First-principles data

Q: What does AM05+SOC give for WPtAl2 [P4/mmm]?
A: The density of states within about 0.2 eV of the Fermi energy is 0.472 states/eV per atom and the mean carrier speed at the Fermi energy is 6.018 10⁵ m/s.

Q: What does HSE06 give for NbInO2 [R-3m] (on the lattice of VInO2)?
A: The density of states within about 0.2 eV of the Fermi energy is 0.327 states/eV per atom and the mean carrier speed at the Fermi energy is 3.489 10⁵ m/s.

Task: estimate the PBEsol result for Cs2RbWF6 [Fm-3m].
Answer: density of states within about 0.2 eV of the Fermi energy 1.612 states/eV per atom

Q: What does MS2 give for VMo [Cmm2]?
A: The density of states within about 0.2 eV of the Fermi energy is 0.853 states/eV per atom.

Q: What does r2SCAN+D3(BJ) give for Cs2NaZnF6 [Fm-3m] (at 4 GPa) (remark: doubtful: the average over energy may be far from the value at the Fermi level itself, and can even change the other way)?
A: The density of states within about 0.2 eV of the Fermi energy is 0.885 states/eV per atom.

Q: What does HSE06 give for Mg5Au [P4/mmm] (on the lattice of Mg5Ni)?
A: The density of states within about 0.2 eV of the Fermi energy is 0.336 states/eV per atom.

Q: What does r2SCAN+D3(BJ) give for Cu4As [I4/m] (+2.4% uniaxial strain along [110])?
A: The density of states within about 0.2 eV of the Fermi energy is 0.283 states/eV per atom, the elastic strain energy is 2.173 meV atom⁻¹ and the uniaxial tensile stress (negative in compression) is 2.198 GPa.

Q: What does WC give for HfNb3C4 [Cmmm]?
A: The density of states within about 0.2 eV of the Fermi energy is 0.356 states/eV per atom.

Q: What does PBEsol give for MgTaAu2 [I4/mmm]?
A: The density of states within about 0.2 eV of the Fermi energy is 0.547 states/eV per atom, the mean carrier speed at the Fermi energy is 4.969 10⁵ m/s, the VRH shear modulus G is 41.44 GPa, the E_VRH is 114.3 GPa, the directionally averaged bare plasma frequency is 4.932 eV and the ⟨ρλ⟩ (orientational average) is 11.42 10⁻¹⁶ Ω m².

Q: What does WC give for MoIrSi [Imma]?
A: The density of states within about 0.2 eV of the Fermi energy is 0.554 states/eV per atom.

Q: What does r2SCAN+SOC give for ZrMo2C [P63/mmc]?
A: The density of states within about 0.2 eV of the Fermi energy is 0.694 states/eV per atom.

Task: estimate the r2SCAN result for V4Rh [I4/m] (on the lattice of Ta4Rh).
Answer: density of states within about 0.2 eV of the Fermi energy 1.028 states/eV per atom

Task: estimate the HISS result for ordered Ga1.5Al0.5NSb [R3m].
Answer: density of states within about 0.2 eV of the Fermi energy 0.223 states/eV per atom

Task: estimate the WC+SOC result for Hf3ZrN [Pm-3m].
Answer: density of states within about 0.2 eV of the Fermi energy 0.835 states/eV per atom

Task: estimate the PBEsol+D3 result for Au2CdPbS2Se2 [Fmm2] (on the lattice of Ag2CdPbS2Se2).
Answer: density of states within about 0.2 eV of the Fermi energy 0.427 states/eV per atom

Task: estimate the SCAN result for MgYCuZn [F-43m].
Answer: density of states within about 0.2 eV of the Fermi energy 0.508 states/eV per atom and mean carrier speed at the Fermi energy 5.740 10⁵ m/s

Q: What does WC give for ScInN [R-3m]?
A: The density of states within about 0.2 eV of the Fermi energy is 0.300 states/eV per atom.

Q: What does PBEsol give for TiIrRhCu [F-43m]?
A: The density of states within about 0.2 eV of the Fermi energy is 1.141 states/eV per atom, the mean carrier speed at the Fermi energy is 2.465 10⁵ m/s, the VRH shear modulus G is 63.83 GPa, the E_VRH is 175.9 GPa, the C11 is 268.0 GPa and the C12 is 225.1 GPa.

Task: estimate the LDA result for Ni4BP [P4/mmm].
Answer: density of states within about 0.2 eV of the Fermi energy 0.459 states/eV per atom

Q: What does HSE06 give for Sc3Sb [Pm-3n]?
A: The density of states within about 0.2 eV of the Fermi energy is 0.669 states/eV per atom.

Task: estimate the TM result for 3R-TaSe2 [R3m] (+1.5% shear strain between [1-100] and [11-20]).
Answer: density of states within about 0.2 eV of the Fermi energy 0.785 states/eV per atom and mean carrier speed at the Fermi energy 2.676 10⁵ m/s

Q: What does r2SCAN+rVV10 give for Hf2ZrSe4Te2 [P3m1]?
A: The density of states within about 0.2 eV of the Fermi energy is 0.145 states/eV per atom, the VRH shear modulus G is 21.73 GPa, the E_VRH is 52.90 GPa, the C11 is 102.2 GPa, the C12 is 20.35 GPa and the C13 is 9.19 GPa.

Task: estimate the rVV10 result for 2H-NbS2 [P63/mmc] (+6.75% shear strain between [1-100] and [0001]).
Answer: density of states within about 0.2 eV of the Fermi energy 0.963 states/eV per atom, elastic strain energy 3.629 meV atom⁻¹ and shearing stress 0.694 GPa

Q: What does r2SCAN give for NiSn [P63/mmc] (-1.5% uniaxial strain along [0001])?
A: The density of states within about 0.2 eV of the Fermi energy is 0.481 states/eV per atom, the mean carrier speed at the Fermi energy is 7.605 10⁵ m/s, the elastic strain energy is 1.796 meV atom⁻¹ and the uniaxial tensile stress (negative in compression) is -2.317 GPa.